Calculated properties

crystal & symmetry & case & functional & result & experiment \\
\hline
Pd2 Rh1 Sn4 & R$\bar{3}$m & spin-orbit: if heavy & the Boltzmann equation for a metal (r2SCAN, scaled by Ziman's formula, with PBEsol's spin-orbit correction) & phonon-limited resistivity at 77 K from the Ziman formula (r2SCAN, including any spin-orbit correction) 2.41 uOhm cm & - \\
silicon disulfide & P4$_{2}$/mcm & wavelength: 248, thickness: 2000, diameter: 50, bias: 3, gap: HSE06, bands: semilocal & AMSET (on r2SCAN's bands) & photodiode electron mobility μ$_{n}$ 97.9 cm²/Vs; hole drift mobility in the photodiode 46.5 cm²/Vs & - \\
Ge2Bi2Po3Te2 & P-3m1 & - & r2SCAN+D4 & net magnetization 0.00 Bohr magnetons per atom & - \\
Cs3 I2 Li1 Se2 Zn1 (110) surface & I$\bar{4}$m2 & - & DFT-r2SCAN & surface formation energy 0.22 J/m2 & - \\
rock-salt holmium monosulfide & - & - & DFT-r2SCAN & heat of formation -2.24 eV per atom & - \\
As3 Be2 Ge2 P1 & C2 & - & DFT-r2SCAN & lattice thermal conductivity along the a axis at 300 K from the Boltzmann transport equation with r2SCAN 40.49 W m-1 K-1; κ$_{lat}$,b (300 K, BTE, r2SCAN) 41.74 W m-1 K-1; lattice thermal conductivity along [001] at 300 K obtained by solving the BTE with r2SCAN force constants 41.20 W m-1 K-1; phonon mean free path at 50% cumulative lattice thermal conductivity at 300 K (BTE, r2SCAN) 298.6 nm; direction-averaged phonon thermal conductivity of the isotopically pure crystal at 300 K from the Boltzmann transport equation with r2SCAN 44.93 W m-1 K-1; fractional four-phonon contribution to the inverse lifetime of heat-carrying phonons at 300 K from Boltzmann transport theory at the r2SCAN level 5.3 % & - \\
LiVO3 & R3c & - & r2SCAN+rVV10 & theoretical density 3.78 g cm⁻³; signed distance to the hull of all other phases (positive above) 17 meV per atom; cohesive energy per atom 5.57 eV per atom & LiVO3 (C2/c): density = 3.005 g/cm³ (single crystal, Archimedes) \\
vacancy-ordered double perovskite cesium tellurium chloride & Fm$\bar{3}$m & - & r2SCAN+rVV10 & net magnetization 0.00 Bohr magnetons per atom & - \\
In1 Mg5 & Cmcm & - & DFT-r2SCAN & principal plasma energy ratio ħω_p,mid/ħω_p,max 0.99; α$_{sol}$ (flat surface) 10 %; visible light transmittance of a film 10 nm thick 22 %; LSPR quality factor −ε′/ε″ (λ = 633 nm) 2.98; optical reflectivity at a wavelength of 633 nm 90 %; 633 nm reflectivity contrast between light polarizations 1 points & - \\
cuprous ferrite & I$\bar{4}$m2 & - & r2SCAN+U & heat of formation -1.15 eV per atom & CuFeO2 (R-3m): formation enthalpy = -512.9 kJ/mol (298 K) \\
Hg2Ni3TeO8 & C2/m & - & r2SCAN+U & bulk modulus B 74 GPa & - \\
orthorhombic beryllium silicon nitride (120) surface & - & - & DFT-r2SCAN & surface formation energy 2.52 J/m2 & - \\